## K4Na2O in I4/mmm
r²SCAN+rVV10 results
mass per unit volume: 1.19 g/cm^3
E_compound − E_competing phases: 121 meV/atom
cohesive energy per atom: 1.73 eV/atom
total DOS at the Fermi energy: 0.34 per eV per atom

## N3NbO2Ti2 in Cmc21, orthorhombic
DFT-r2SCAN results
low-frequency dielectric constant: 55

## AcAuPd in P63/mmc, hexagonal
DFT-r2SCAN results
minimum over directions of the r2SCAN phonon-limited resistivity ρ at 300 K: 25.92 uOhm cm
resistivity anisotropy ρ_max/ρ_min (r2SCAN): 1.82
ρ_ph(77 K) from Ziman's formula with r2SCAN: 7.23 uOhm cm
temperature coefficient of resistivity (TCR) due to electron-phonon scattering at 300 K, calculated with r2SCAN: 0.338 % per K
τ_Drude(300 K): 8.3 fs
plasma energy ħω_p (r2SCAN): 4.39 eV

## BiLiPt in F-43m, cubic
DFT-r2SCAN results
flat-surface absorptance averaged over the solar spectrum: 32 %
Q_LSP (−ε′/ε″) at 633 nm: 1.84
optical reflectance for 633 nm light: 77 %
visible light transmittance of a film 10 nm thick: 56 %